Computed values

TPSS predicts that the strontium titanium bismuth oxide Sr2TiBiO6 [P4/mmm, No. 123] (remark: doubtful) has a density of states within about 0.2 eV of the Fermi energy of 0.066 states/eV per atom.
PBEsol gives the cesium gold indium iodide Cs2AuInI6 [P4/mmm, No. 123] a density of states within about 0.2 eV of the Fermi energy of 0.127 states/eV per atom.
r2SCAN predicts that CoGe (cobalt monogermanide) [Pm-3m, No. 221] (in the CoFe lattice) has a density of states within about 0.2 eV of the Fermi energy of 0.217 states/eV per atom, a mean carrier speed at the Fermi energy of 8.104 10⁵ m/s, a degree of spin polarisation around EF of 27.92 % and a largest local magnetic moment (spin contribution) of 0.953 μB.
PBE gives δ-AuSn [P6_3/mmc, No. 194] a density of states within about 0.2 eV of the Fermi energy of 0.334 states/eV per atom and a mean carrier speed at the Fermi energy of 11.31 10⁵ m/s.